Simulation summary

formula, space group, functional, remark, result
Cu₈Si, I4/mmm, r2SCAN, "metallic, and in good metals electrons carry most of the heat", electronic contribution to the thermal conductivity at 300 K (Wiedemann–Franz law) 150 W/(m K); bulk-to-shear modulus ratio 3.10; longitudinal wave speed c_L 5.25 km/s; S-wave velocity V_S 2.49 km/s; average elastic wave velocity v_m 2.81 km/s; T_D 370 K; minimum lattice thermal conductivity 1.1 W/(m K)
double perovskite LiLa₂TaO₆, -, r²SCAN shifted to the HSE06 gap, -, "refractive index (589 nm, 18° from c) 2.08; refractive index n along [010] at λ = 589 nm 2.10; real part of the refractive index at 589 nm with the electric field 17° off the a axis 2.11"
KAuPSe2S, C2/m, r²SCAN+rVV10, -, calculated band gap 1.32 eV
TaVC, P3m1, r2SCAN, -, shear modulus μ 126 GPa; E 323 GPa; Poisson coefficient 0.28; density ρ 10.9 g/cm³; bulk modulus 250 GPa; universal anisotropy index A^U 0.99
Li₄MnH₆, Im3̄m, r²SCAN shifted to the HSE06 gap, -, refractive index n (λ → ∞) 1.80; high-frequency relative permittivity 3.25; refractive index at 589 nm 1.85; photon energy at which the direct absorption coefficient reaches 1 μm⁻¹ 3.42 eV; calculated offset of the absorption onset above the band gap 0.76 eV; photon energy at which the direct absorption coefficient reaches 10 μm⁻¹ 5.64 eV
NdRuAsO, P4/nmm, r2SCAN, -, compression modulus 109 GPa
CrIr4CuGa2, P4/mmm, r2SCAN, -, maximum ρλ over the transport axes 24.1 ×10⁻¹⁶ Ω m²
C₈H₂₄FeN₂Se₁₀Sn₄, I4̄, r²SCAN+rVV10 shifted to the HSE06 gap, -, "calculated offset of the absorption onset above the band gap 0.02 eV; photon energy at which the direct absorption coefficient reaches 10 μm⁻¹ 2.27 eV; direct-transition absorption coefficient α(589 nm) 2.2 per μm; ideal solar cell efficiency η (thickness L = 0.5 μm, direct absorption) 20.9 %"
Tl₃WO₇, Cmcm, r2SCAN, -, hyperbolic bandwidth 0.48 eV; mean interband ε″ (800–2500 nm) 4.4
Y3Pt4Si4, Immm, r2SCAN, -, optical absorption per unit volume of a small spherical particle in water between 400 and 700 nm 12 μm²/μm³; optical absorption per unit volume of a small spherical particle in water between 700 and 1350 nm 4.4 μm²/μm³
HfRuSi, Ima2, r2SCAN, -, DOS at the Fermi level 0.32 per eV per atom
ordered Ba₀.₇₅Ca₀.₂₅S, P4/mmm, r²SCAN+rVV10, -, shear modulus μ 28.3 GPa; E 71.1 GPa; Poisson coefficient 0.26; density ρ 3.95 g/cm³; bulk modulus 48.7 GPa; universal anisotropy index A^U 0.88
ordered ZnTe₀.₅Se₀.₅, R3m, r²SCAN with spin–orbit coupling, -, valence-band spin-splitting energy 0.00 meV; spin-orbit-induced spin splitting in the conduction band 0.00 meV; spin-splitting parameter α of the conduction band 0.18 eV Å
MgIn₆Bi, C2/m, r2SCAN, -, imaginary part of the interband dielectric function at 0.5 eV 112; imaginary part of the interband dielectric function at 0.75 eV 91; imaginary part of the interband dielectric function at 1 eV 87; imaginary part of the interband dielectric function at 1.25 eV 58; imaginary part of the interband dielectric function at 1.5 eV 41; imaginary part of the interband dielectric function at 2 eV 24
CoCN₂, P6₃/mmc, r2SCAN, -, compression modulus 124 GPa
Mg₆Rh₂Au, P3̄m1, r2SCAN, -, unscreened plasma frequency 5.23 eV; RMS Fermi velocity 6.31 ×10⁵ m/s; ρλ 12.4 ×10⁻¹⁶ Ω m²; smallest principal plasma frequency 4.93 eV; highest plasma frequency ω_p in any direction 5.37 eV; product of resistivity and electron mean free path along the most favourable axis 12.1 ×10⁻¹⁶ Ω m²